Simulation summary

Formula & Space group & Case & Method & Electronic density of states near the Fermi level (within about 0.4 eV) [states/eV per atom] \\
\hline
In (indium) & #139 & - & LDA & 0.409 \\
NbW2CN2 & #5 & neutral nitrogen self-interstitial, 24-atom cell & revPBE & 0.270 \\